Calculated properties

r2SCAN gives UIn3 (Pm-3m) a formation energy of -0.3 eV/atom. As measured, it has a formation enthalpy of -0.165 eV/atom (AuCu3 type, 298 K, dynamic differential calorimetry).

r2SCAN predicts that Sc4SbSe2 (Cmcm) has an incompressibility of 81 GPa.

r2SCAN+rVV10 gives Br1 Ir1 La1 (P3̄m1, No. 164) a cell volume per atom of 29 A^3/atom.

r2SCAN+rVV10 predicts that ZnC4N2H4I2 (P21/m) has a minimum C–H interatomic distance of 1.08 Å, a minimum C–N interatomic distance of 1.34 Å, a minimum Zn–N interatomic distance of 2.07 Å and a minimum Zn–I interatomic distance of 2.52 Å.

r2SCAN predicts that Ba3InSi (C2/m) has a formation energy of -0.4 eV/atom.

r2SCAN shifted to the HSE06 gap gives Cs3 O14 V5 (P31m, No. 157) a photon energy at which the direct absorption coefficient reaches 1 μm⁻¹ of 3.55 eV, a computed blueshift of the absorption onset from the bandgap of 0.08 eV, a photon energy at which the direct absorption coefficient reaches 10 μm⁻¹ of 3.66 eV, an absorption coefficient at 589 nm from direct transitions of 0.00 per μm and a limiting efficiency of a 0.5-micrometre-thick solar cell based on the direct absorption spectrum of 1.1 %.

r2SCAN gives Cu1 Hf1 Mg1 Zr1 (P4mm, No. 99) a G of 51.1 GPa, a tensile modulus of 127 GPa, a ν of 0.24, a density ρ of 7.54 g/cm³, an inverse volume compressibility of 81.2 GPa and a Ranganathan–Ostoja-Starzewski anisotropy index of 0.22.

r2SCAN+U gives F6 V1 Y1 (Fm3̄m, No. 225) a cell volume per atom of 17 A^3/atom.

r2SCAN predicts that CuMnCrSe4 (Imma) has a ρλ figure of merit along the worst transport axis of 51.6 ×10⁻¹⁶ Ω m² and a spin polarization of the current of 84 %.

r2SCAN+rVV10 gives C8H24As6BiN2RbS12 (R-3) a B/G of 1.47, a longitudinal sound velocity of 3.34 km s⁻¹, a S-wave velocity V_S of 2.00 km s⁻¹, an average sound velocity of 2.21 km s⁻¹, a Debye temperature of 272 K and a κ_L,min of 0.70 W/(m K).

r2SCAN gives Ca2 Ga2 Ni4 Y1 (C2/m, No. 12) an electron occupation of the 4p subshell per gallium atom of 2.8 and an occupied Ga 4p band centre relative to E_F of -2.78 eV.

r2SCAN gives LaRhPdSn2 (P4/nmm) an electron occupation of the 4d subshell per palladium atom of 9.3, an occupied Pd 4d band centre relative to E_F of -3.56 eV, an electron occupation of the 5s subshell per tin atom of 1.3, an occupied Sn 5s band centre relative to E_F of -7.82 eV, an electron occupation of the 5p subshell per tin atom of 2.7 and an occupied Sn 5p band centre relative to E_F of -3.06 eV.